First-principles data

crystal, space group, system, method, remark, result
Ti2CN, I4_1/amd, "substitutional Pt on the Ti site (Pt_Ti), ordered alloy", PBEsol on r²SCAN geometries, not checked against measurements, "defect formation energy of dissolved Pt, chemical potentials fixed by bulk Pt and bulk Ti 6.47 eV"
Si–Si cleavage through NH3-assisted water attack on SiHF2-SiH3 (a molecular model of silicon) in aqueous solution, -, "microsolvated by 3 extra waters, 1 mol/L etchant, associative route", ωB97M-V/C-PCM//B3LYP-D4, this method missed its lab check, Gibbs energy ΔG of the post-reactive complex relative to the reactants at infinite separation (25 °C) -137.7 kJ mol⁻¹
IrCl(CO)3 on Al/Ir-terminated IrAl(110) at an initial Al adatom coverage of 3.9 × 10¹⁴ cm⁻², -, surface cell area 1.02 nm², rev-vdW-DF2, this method missed its lab check on clean surfaces; an adsorbed state may be short-lived; it may split as it lands, E_ad (negative = bound) -2.91 eV
amorphous ternary oxide containing indium and gallium in a mole ratio of 3 to 1, -, "O atom (bonded to 2 In and 1 Ga; 2.99 Å from the defect) at an O vacancy holding one H (charge +1; as H on metal; the missing O was bonded to 3 In; nearest metals In at 2.2 Å, In at 2.5 Å, In at 2.6 Å, In at 2.8 Å and Ga at 3.0 Å)", HSE06 on r²SCAN geometries, such values missed their lab check; a learned potential made the glass, ¹⁷O NMR quadrupolar coupling parameter C_Q 4.90 MHz
Mo(110) (clean surface), -, "C atom (bonded to 2 H and O, and to 2 Mo of the surface) of intact adsorbed HCHO, surface coverage 0.89 nm⁻²", PBEsol ΔSCF on r²SCAN+rVV10 geometries, -, "E_B(C 1s) (E_F = 0, calibrated to one experimental line) 285.37 eV"
"Mg+W co-substituted rocksalt GaN (cation-site fractions: 12.5% Mg, 4.17% W)", -, "σ = 0, single SQS configuration, Ga40Mg6W2N48", r²SCAN+rVV10, this method missed its lab check, ΔE vs. wurtzite (B4) 620.9 meV per formula unit
GaN, P63mc, "Mn on Ga's site at the extrinsic stacking fault on (0001), charge -1", r2SCAN, -, m_Mn at the fault-plane nearest site 4.28 Bohr magnetons; magnetic moment of Mn far from the fault 4.32 Bohr magnetons
amorphous ternary oxide containing indium and zinc in a mole ratio of 1 to 5, -, "O atom (bonded to 1 In and 3 Zn; 3.98 Å from the defect) at an O vacancy holding one H (charge +1; as H on metal; the missing O was bonded to 2 In and 1 Zn; nearest metals Zn at 2.0 Å, In at 2.1 Å, In at 2.5 Å, Zn at 2.8 Å and Zn at 3.2 Å)", r2SCAN, "not checked against measurements; a learned potential made the glass; without the cell's charged background, about 0.2 eV higher per unit of positive charge; with the core hole its sign may differ", "O 1s binding energy shift without final-state effects, relative to the O average in the defect-free film 0.36 eV; initial-state O 1s core-level binding energy shift relative to the same atom in the defect-free structure 0.07 eV"